First-principles data

With r2SCAN, we obtain for rhombohedral Ba₇Ta₆O₂₁(0001) surface (R-3m) (remark: on (0001), next to O and Ta) an E_FS(H₂ dissociation, adjacent fragments, r²SCAN) of 1.90 eV.
Calculations on the (01-11) surface of CoNiAlSi2 (P3m1) with r2SCAN (remark: on the Si side of (01−11), next to Co and Si) yield an E_FS(H₂ dissociation, adjacent fragments, r²SCAN) of -0.15 eV.
Calculations on MnP-type molybdenum monoarsenide(101) surface with r2SCAN (remark: on (101), next to Mo) yield an E_FS(H₂ dissociation, adjacent fragments, r²SCAN) of -1.23 eV.
Calculations on marcasite-type ruthenium diantimonide(101) surface with r2SCAN (remark: on (101), next to Ru) yield an E_FS(H₂ dissociation, adjacent fragments, r²SCAN) of -0.69 eV.
With r2SCAN, we obtain for tetragonal Cu₂PtSiSe₄(001) surface (I-42m) (remark: on (001), next to Pt) an E_FS(H₂ dissociation, adjacent fragments, r²SCAN) of -0.77 eV.
With r2SCAN, we obtain for the (110) surface of Mg2RhAuSb2 (I-42d) (remark: on (110), next to Rh) an E_FS(H₂ dissociation, adjacent fragments, r²SCAN) of -0.58 eV.
Calculations on the (110) surface of Li3Rh4AgCd4Sn4 (P-43m) with r2SCAN (remark: on the LiRhCdSn side of (110), next to Rh) yield an E_FS(H₂ dissociation, adjacent fragments, r²SCAN) of -0.57 eV.
With r2SCAN, we obtain for monoclinic Mg₂Zn₅O₇(010) surface (Cc) (remark: on (010), next to O and Zn) an E_FS(H₂ dissociation, adjacent fragments, r²SCAN) of -0.38 eV.
With r2SCAN, we obtain for a (10-11)-oriented surface of hexagonal HoGa₂ (holmium digallide) (P6/mmm) (remark: on (10−11), next to Ga and Ho) an E_FS(H₂ dissociation, adjacent fragments, r²SCAN) of -0.45 eV.
With r2SCAN, we obtain for monoclinic Cu₂HgSiSe₃S(010) surface (Cm) (remark: on (010), next to Cu, Hg and Se) an E_FS(H₂ dissociation, adjacent fragments, r²SCAN) of 0.30 eV.
With r2SCAN, we obtain for trigonal KZr₂AsS₂(0001) surface (P-3m1) (remark: on (0001), next to K and S) an E_FS(H₂ dissociation, adjacent fragments, r²SCAN) of 1.36 eV.